| formula | symmetry | case | method | remark | result |
|---|---|---|---|---|---|
| orthorhombic CdHg3Te4 | Pmn21 | electron carriers | r2SCAN+SOC | The undoped crystal's own electrons and holes change the coefficient by 10 μV/K or more up to 10¹⁸ per cm³ at 300 K, up to 10¹⁸ at 600 K and up to 10¹⁹ at 900 K, and the second set's often at heavier doping and lower temperature too. Those values hang on the gap, and on giving electrons and holes the same relaxation time. r2SCAN can close a real gap | S at carrier concentration 1e+18 cm⁻³ and T = 600 K -81 uV/K; S at carrier concentration 1e+19 cm⁻³ and T = 600 K -81 uV/K |
| orthorhombic ScTbO3 | Pnma | at 600 K | r²SCAN | - | median mean free path of heat-carrying phonons 14 nm; median group velocity of heat-carrying phonons 3.1 km s⁻¹; median τ of heat-carrying phonons 4.4 ps |
| SrYF5 | C2/c | - | r²SCAN | - | volume per atom 14 A^3/atom |
| D022 TaNi3 | I4/mmm | at 600 K | r²SCAN | metallic, and in good metals electrons carry most of the heat; by r2SCAN, their part is 76 W/(m K) at 300 K; the lattice part leaves out scattering by electrons, so may be too high | lattice thermal conductivity κ_L 7.0 W/(m·K); lattice contribution to thermal conductivity in the isotopically pure limit 7.2 W/(m·K); κ_L at 100 nm grain size 5.6 W/(m·K); thermal diffusivity of the lattice 2.1 mm²/s; constant-volume heat capacity 3.39 MJ/(m³ K); heat-capacity-weighted relative anharmonic linewidth (% of phonon frequency) 1.3 |
| rhombohedral InSc3S6 | R3 | at 600 K | r²SCAN | - | frequency at 50% cumulative lattice thermal conductivity 46 cm-1; frequency at 90% cumulative lattice thermal conductivity 165 cm-1 |
| BaAsF | Cmcm | - | r2SCAN+SOC | The undoped crystal's own electrons and holes change the coefficient by 10 μV/K or more up to 10²⁰ per cm³ at 300 K, up to 10²¹ at 600 K and up to 10²¹ at 900 K, and the second set's often at heavier doping and lower temperature too. Those values, of which some even have their sign reversed, hang on the overlap, and on giving electrons and holes the same relaxation time. r2SCAN can close a real gap. HSE06 gives these bands no gap | undoped electrical conductivity over relaxation time at room temperature 220 ×10¹⁸ per Ω m s; undoped electrical conductivity over relaxation time at 600 K 230 ×10¹⁸ per Ω m s; undoped electrical conductivity over relaxation time at 900 K 230 ×10¹⁸ per Ω m s |
| orthorhombic EuB2O4 | Pbcn | - | r²SCAN | - | phonon cutoff frequency 1575 cm-1; DOS-weighted average phonon frequency ω_av 563 cm-1; Debye temperature from the mean lattice vibrational frequency 1081 K; width of the largest phonon bandgap 74 cm-1; ZPE 104.8 meV/atom; specific heat capacity at constant volume c_V (T = 298 K) 0.447 kJ/(kg K) |
| tetragonal In2ZnTe4 | P-42m | electron carriers | HSE06+SOC | - | maximum power factor divided by relaxation time at room temperature 6.8 ×10¹⁰ W/(m K² s); maximum power factor divided by relaxation time at 600 K 20 ×10¹⁰ W/(m K² s); maximum power factor divided by relaxation time at 900 K 36 ×10¹⁰ W/(m K² s) |
| CdZnTeSe | R3m | - | r2SCAN+rVV10 and r2SCAN | - | wavenumber ν̃ of the most intense IR line 173 cm-1; intensity of the strongest infrared line 291 km/mol; total infrared absorption intensity 603 km/mol; highest polar longitudinal optical phonon frequency 230 cm-1 |
| tetragonal Sn2ZnMgAs4 | I-4 | - | r2SCAN+rVV10 and r2SCAN | - | effective e_33 along the optimum direction 0.02 C/m²; effective d_33 along the optimum direction 0.2 pC/N; max. piezo charge constant d (shear mode) 0.8 pC/N; magnitude of d_h 0.0 pC/N; highest longitudinal piezoelectric coefficient g 1.8 mV m/N; highest electromechanical coupling constant K² (thickness mode) 0.0 % |
| monoclinic AsSeS | C2/m | - | r2SCAN+SOC | The undoped crystal's own electrons and holes change the coefficient by 10 μV/K or more up to 10¹⁹ per cm³ at 600 K and up to 10²⁰ at 900 K, and the second set's often at heavier doping and lower temperature too. Those values, of which some even have their sign reversed, hang on the gap, and on giving electrons and holes the same relaxation time. r2SCAN usually makes a gap too narrow. HSE06 gives these bands a gap of 0.69 eV | thermoelectric power of the undoped crystal along its lowest-resistivity direction at room temperature -595 uV/K; thermoelectric power of the undoped crystal along its lowest-resistivity direction at 600 K -348 uV/K; thermoelectric power of the undoped crystal along its lowest-resistivity direction at 900 K -278 uV/K; undoped Seebeck coefficient along the second-best conducting direction at room temperature 287 uV/K; undoped Seebeck coefficient along the second-best conducting direction at 600 K 402 uV/K; undoped Seebeck coefficient along the second-best conducting direction at 900 K 332 uV/K |
| RuB | P-6m2 | - | r²SCAN | - | minimum Ru–B interatomic distance 2.18 angstrom |